Calculated properties

trigonal ZnSiN2 (space group P3m1, No. 156) was studied in rVV10, where its calculated smallest direct gap equals 0.640 eV.
3C-SiC (space group F-43m, No. 216) ((001) plane strained biaxially by -3%) was studied in SCAN, where its energy relative to the unstrained cell equals 28.59 meV/atom and its mean in-plane stress, positive in tension equals -15.27 GPa.
trigonal GaBAl2N4 (space group P3m1, No. 156) was studied in PBEsol, where its hole mass (harmonic mean over directions) equals 0.709 m_e.
Within LDA, LuSe (space group P63mc) is found to have a formation energy of -1.2 eV/atom.